Computed values

formula  symmetry  theory  G [GPa]  E [GPa]
Zr13Nb3N16 (zirconium niobium nitride)  P-6m2, hexagonal  r²SCAN  162  405